Calculated properties

DFT-r2SCAN gives the (100) surface of MnCo4Ni8 [C2/m] (11.7 Å film) a calculated bandgap energy of 0.00 eV.
TPSS gives Nb substituting for Ti in C15 TiCo2 [Fd-3m] (1 in 8) a N(E) within ~0.4 eV of E_F of 1.411 states/eV per atom.
HISS predicts that the (112̄0) surface of SrPdSb [P6₃/mmc] (11.2 Å film) has a calculated bandgap energy of 0.00 eV.
DFT (LDA) gives Pd₄Ag₂Hg [Immm] a N(E) within ~0.4 eV of E_F of 0.785 states/eV per atom.
GAM gives V_O× (site 1 of 2) in Zr₈C₄O₃ [C2/m] (30-atom cell, from the pure elements) (remark: doubtful: it includes the strain energy of another functional's geometry) an E_f of 3.66 eV.
DFT-r2SCAN gives a (110) thin film of YScAuAg (about 10 Å thick, with Mg for the outermost Ag) a WF of 3.84 eV.
DFT-r2SCAN predicts that Ga_Zn in ilmenite-type ZnSiO₃ [R3̄] (1 in 8) has a ΔE_sub of 2.11 eV.
DFT-r2SCAN gives Zn substituting for Cu in Cu2Al3 [P-3m1] (1 in 12) a unit-cell parameter a of 4.113 angstrom, a cell length c of 5.012 angstrom, an average nearest-neighbor distance at the 11-coordinate dopant site of 2.660 angstrom and a relative change in volume per atom of 1.041 %.
DFT (LDA) gives V_Zr× (site 2 of 3) in Zr₃Ti₄NiSi₈ [Pm] (32-atom cell) a N(E) within ~0.4 eV of E_F of 0.523 states/eV per atom.
DFT-r2SCAN predicts that Mo2WPt6Ni3 [Cmmm] has a N(E) within ~0.4 eV of E_F of 1.084 states/eV per atom.
optB88-vdW gives the (010) surface of YScMn2CSi2 [Cm] (5.5 Å film) a N(E) within ~0.2 eV of E_F of 0.822 states/eV per atom, a DOS spin polarization near E_F of 1.40 % and a highest spin magnetic moment among all atomic sites of 2.624 μB.
r2SCAN+rVV10 gives Fe_Pt (next to 6 Zn) in La₂Pt₅Zn₅ [Pmmm] (1 in 10) a N(E) within ~0.4 eV of E_F of 0.483 states/eV per atom, a DOS spin polarization near E_F of -8.34 %, a net spin magnetization integrated over the cell of 3.04 μB and a highest spin magnetic moment among all atomic sites of 3.155 μB.
DFT-PBEsol predicts that Hf₂Bi₃Sb₃ [Cm] has a V/N of 25.5 Å3/atom.
vdW-DF2 predicts that Hf_Zr in Sc₃Zr [P6̄m2] (1 in 9) has a N(E) within ~0.4 eV of E_F of 1.649 states/eV per atom.
DFT-PBEsol gives NbCoSi [F-43m] a Poisson's ratio (Hill) of 0.269, a speed of sound (longitudinal, polycrystalline) of 7.240 km s⁻¹, a polycrystalline transverse sound velocity of 4.069 km s⁻¹ and a Θ_D (elastic) of 553.9 K.
TASK predicts that the (100) surface of PbB₂Se₄ [I422] (11.1 Å film) has an electron affinity χ of 3.24 eV.